Simulation summary

r2SCAN+rVV10 gives initially clean bixbyite In2O3(111) after adsorption of 10.1 HF/nm² (lateral cell area of 1.78 nm²) (remark: a rebuilt layer, which a real surface needn't reach; from a provisional projection) an ICOHP_avg,before of retained O–In back bonds for surface O that ends up bonded to 1 added H of -4.19 eV and an average O-In back-bond ICOHP after surface modification (unbroken bonds, surface O with 1 added H) of -2.92 eV.